Compound  Space group  Method  Result
SrCuZnGaS4  No. 9  r²SCAN  magnetic moment 0.00 μB/atom
ScNi3Cu2  No. 65  r²SCAN  magnetic moment 0.00 μB/atom
NaCo3Se3  No. 176  r2SCAN, with faces that a learned potential relaxed and DFT didn't  formation energy of a 5 nm nanoparticle from MLIP-relaxed slabs (no DFT relaxation) -0.369 eV per atom
Ba6Mg19In4  No. 12  r²SCAN  average volume per atom 29.3 Å³ per atom
Ag2Hg4Ni3F30  No. 2  r2SCAN+rVV10  density ρ 5.94 g/cm^3; decomposition energy (negative if stable) 8 meV per atom; cohesive energy per atom 2.74 eV per atom
Tl2MoO6  No. 41  r²SCAN  average volume per atom 13.4 Å³ per atom
Nb2W5C4O2N2  No. 194  r²SCAN  magnetic moment 0.00 μB/atom
TiMo2Au (1 0 0) surface  No. 131  r²SCAN  surface formation energy 2.48 J/m2